First-principles data

SrCuIn3 [I4mm, No. 107] by GGA-PBEsol → lowest zone-center optical phonon frequency (negative if imaginary) 61.61 cm⁻¹, basal-plane ρe-ph at room temperature 11.83 μΩ·cm, phonon-limited resistivity along the c axis at room temperature 13.10 μΩ·cm, electron-phonon coupling constant λ 0.377, conduction-electron mean free path at room temperature 11.44 nm
B3N2As [I-4m2, No. 119], pressurized to 7.5 GPa by GGA-PBEsol (remark: without LO-TO splitting) → highest phonon wavenumber at q = 0 (without LO–TO splitting) 1015 cm⁻¹
BaSnBiTaO6 [Cm, No. 8] by GW (G₀W₀@HSE06) → calculated smallest valence-to-conduction band gap at the same k-point 4.202 eV
Mg4STe3 [Amm2, No. 38] by GGA-PBEsol → cell volume per atom 30 Å^3/atom
Ga2Al2N3P [Cm, No. 8] by r²SCAN (remark: doubtful: the gap is so narrow that the bands may be crossed or inverted) → calculated smallest valence-to-conduction band gap at the same k-point 0.123 eV
3R-copper aluminum oxide, under uniaxial strain of +1% in the [0001] direction by AM05 → strain energy per atom 1.484 meV/atom, uniaxial stress σ (positive in tension) 5.157 GPa
ScLaPt2Al2 [P-3m1, No. 164], pressurized to 12 GPa by BLYP → cell volume per atom 19 Å^3/atom
SnCd2Te3 [Pmn21, No. 31] by GGA-PBEsol (remark: doubtful) → mean high-frequency relative permittivity 9.119, polarization-averaged long-wavelength refractive index 3.020
Mg2NiAu4 [I4/mmm, No. 139] by r²SCAN → cell volume per atom 17 Å^3/atom
Hg3Be3Se4Te2 [P3m1, No. 156] by r2SCAN+SOC → calculated band-gap energy 0.0 eV
SnBi2Te4 [R-3m] by HSE → calculated band-gap energy 0.8 eV
CuInGeS4 [I-4, No. 82], +3% (100) biaxial strain by GGA-PBEsol → cell volume per atom 22 Å^3/atom
GaB2Sb3 [P3m1, No. 156] by HSE (remark: doubtful) → calculated smallest valence-to-conduction band gap at the same k-point 0.485 eV
Fr2AsCl5 [I4mm], +1.5% biaxial strain in the (001) plane by r2SCAN+SOC → cell volume per atom 37 Å^3/atom
NaIn3P2Te2 [P-4m2, No. 115] by HISS+SOC → calculated band-gap energy 1.5 eV
Ca2AlF8 [C2/m] by r²SCAN → lowest zone-center optical phonon frequency (negative if imaginary) 100.8 cm⁻¹
Rb2Na2TiTe4 [C222] by r²SCAN (remark: doubtful) → me* 3.93 m_e
Ga2S5 [C2/m, No. 12] by r2SCAN0 → calculated band-gap energy 3.0 eV
CsRbSe [F-43m] by HSE (remark: without LO-TO splitting) → highest phonon wavenumber at q = 0 (without LO–TO splitting) 90 cm⁻¹
Co5Al [Cmmm] by EAM (force field) (remark: without LO-TO splitting) → highest phonon wavenumber at q = 0 (without LO–TO splitting) 331 cm⁻¹
Tl2TeS4 [I4/m, No. 87] by r²SCAN (remark: doubtful) → direction-averaged hole mass mh (harmonic mean) 2.033 m_e
PdAuCuIn [Pmmm, No. 47] by HSE (remark: doubtful: it includes the strain energy of another functional's geometry) → E_f -0.4 eV/atom
BaIn5 [P6/mmm, No. 191] by HSE → E_f -0.3 eV/atom
Pb2Ag2SeTeF2 [P4mm, No. 99] by PBE0 → calculated band-gap energy 2.3 eV
GeSiC [P3m1], -1% uniaxial strain along [0001] by MACE-MPA-0 (machine-learned potential) → lowest zone-center optical phonon frequency (negative if imaginary) 88.48 cm⁻¹
Ag2GaBSSe3 [P1, No. 1] by r²SCAN → mean high-frequency relative permittivity 7.631, polarization-averaged long-wavelength refractive index 2.763
HfZrMoN2 [R3m, No. 160] by GGA-PBEsol → DOS within ~0.2 eV of EF 0.453 states/eV per atom, shear modulus (VRH average) 110.5 GPa, E_VRH 289.0 GPa, second-order elastic constant C11 434.1 GPa, second-order elastic constant C12 117.2 GPa, second-order elastic constant C13 185.8 GPa
MgMoN2 [P63/mmc], +4.5% biaxial strain in the (10-10) plane by r²SCAN → static dielectric constant ε0 18
Pb2ZnS3 [C2/m] by r2SCANh → calculated band-gap energy 1.2 eV
Ti3Ru2CoAl3 [P-62m] by MACE-MPA-0 (machine-learned potential) → shear modulus (VRH average) 46.10 GPa, E_VRH 125.0 GPa, second-order elastic constant C11 196.2 GPa, second-order elastic constant C12 136.8 GPa, second-order elastic constant C13 105.7 GPa, second-order elastic constant C33 214.0 GPa
TaVPt6 [Cmmm, No. 65], +1.6% (001) biaxial strain by vdW-DF → total magnetic moment per atom 0.1 μ_B/atom
TiMoC [Cm, No. 8] by GGA-PBEsol → bulk resistivity at room temperature 66 μΩ·cm